Calculated properties

According to DFT (PBEsol), Pb2SnTiO6 [P21/c] (+3% biaxial strain in the (001) plane, other dimensions held) (remark: doubtful) has a hole mass (harmonic mean over directions) of 0.986 m_e and an energy relative to the unstrained cell of 26.67 meV/atom.

According to GLLB-SC, Al2Ga4P3Sb3 [P-4m2] (under uniaxial strain of +2.4% in the [110] direction) has a hole mass (harmonic mean over directions) of 0.135 m_e.

According to DFT (LDA), Mg2TiGeO6 [R3] (remark: doubtful: the differences between the cells may be largely numerical noise or rounding) has a hole mass (harmonic mean over directions) of 1.557 m_e.

According to AM05, GeSi2 [P-3m1] (+2% biaxial strain in the (0001) plane) has a hole mass (harmonic mean over directions) of 0.219 m_e.

According to rev-vdW-DF2, In2Al2P3Sb [Amm2] (Ima2 order) has a hole mass (harmonic mean over directions) of 0.162 m_e, a shear modulus (Hill average) of 32.58 GPa, a Young's modulus (Hill average) of 83.00 GPa, a highest zone-centre vibration of the computed cell of 398.3 cm⁻¹, an energy relative to the Cmm2 order of 8.864 meV/atom and a Poisson's ratio (Hill average) of 0.274.

At the BLYP+U level, SnY2SiO7 [Cm] (remark: doubtful) shows a hole mass (harmonic mean over directions) of 3.892 m_e.

At the DFT (PBE) level, K3CsCl4 [R-3m] (under uniaxial strain of -0.8% in the [11-20] direction) shows a hole mass (harmonic mean over directions) of 1.897 m_e, an energy relative to the unstrained cell of 0.155 meV/atom and a uniaxial stress, positive in tension of -0.138 GPa.

At the DFT (r2SCAN) level, TiBaO2S [Pm] (under uniaxial strain of -2.4% in the [010] direction, other dimensions fixed) shows a hole mass (harmonic mean over directions) of 0.679 m_e.